Simulation summary

Q: What does N12 give for tetragonal TiTa2Mo (space group P4/mmm)?
A: The elastic constant C44 is -10.29 GPa.